Computed values

At the transition-state theory on r²SCAN+rVV10 (no better than guessing on published processes) level, the initial uptake of tetrakis(dimethylamido)hafnium after the inhibitor methanesulfonic acid (100 Pa; a full layer wherever it stays) on bare W(110) versus amorphous Si3N4 with 4.3 NH2 and 4.3 NH per nm² (precursor at 10 Pa) (remark: this method missed its lab check on sticking probabilities; first steps on ideal surfaces, not a film's selectivity; one patch of a glass that a learned potential made; the limits are for a further step that takes 1 s or no time; the slab has a lower form; this approach missed its lab check on selectivity; uptake on Si3N4 is rough; uptake on W(110) is rough) shows a lower bound on log10(r_uptake on W(110) / r_uptake on Si3N4) at 150 °C of -21.4, a lower bound on log10(r_uptake on W(110) / r_uptake on Si3N4) at 250 °C of -17.4, an upper limit of log10 of the uptake rate on W(110) over that on Si3N4 at 150 °C of 9.8 and an upper limit of log10 of the uptake rate on W(110) over that on Si3N4 at 250 °C of 7.8.